DFT results

| formula | system | functional | remark | decadic logarithm of the reactive sticking coefficient at 300 °C in the absence of blocking by the layer |
|---|---|---|---|---|
| reaction AlH3(N(CH3)3)* → AlH2(N(CH3)3)* + H* on Mo(110) precovered with 2.3 acac per nm² | 1.75 nm² cell, acac: acetylacetonate | harmonic transition-state theory on r2SCAN+rVV10//rev-vdW-DF2 | the same calculation in rev-vdW-DF2 missed its lab check on clean surfaces' barriers; the layer has a lower arrangement that the search missed; may be too fast, as any rise to the separated fragments isn't counted | 0.0 |
| bond scission CH3CH(CH3)OH(a) → CH3CH(CH2)OH(a) + H(a) on Ru(0001) with an ethylbenzene adlayer of 1.3 molecules/nm² | 1.59 nm² cell, PhEt: ethylbenzene | harmonic transition-state theory on r2SCAN+rVV10//rev-vdW-DF2 | the same calculation in rev-vdW-DF2 missed its lab check on clean surfaces' barriers; any barrier to entering the layer is left out; may be too fast, as any rise to the separated fragments isn't counted | -1.2 |